indium gallium aluminum nitride In2GaAl5N8 (P3m1), neutral N vacancy (site 8 of 8), 48-site supercell by DFT (PBE) → mean outward shift of the defect site's first shell of neighbours 0.096 Å, largest shift of a host atom 0.313 Å